Calculated properties

Compound	Symmetry	Method	Formation enthalpy [eV/atom]
Ta6Sr3Si4O26	P-62m	r²SCAN	-3.21
Sn5Ce3	Cmcm	r²SCAN	-0.71
Ge2Se3	R-3m	rev-vdW-DF2	-0.20
Ag3TeSe	R32	r²SCAN	-0.07
US2O9	P-1	r2SCAN+rVV10	-2.00
GaZrCu2	Fm-3m	r²SCAN	-0.33
Bi3Np	Pm-3m	r²SCAN	-0.33
Y3Cu2Ga9	Immm	r²SCAN	-0.54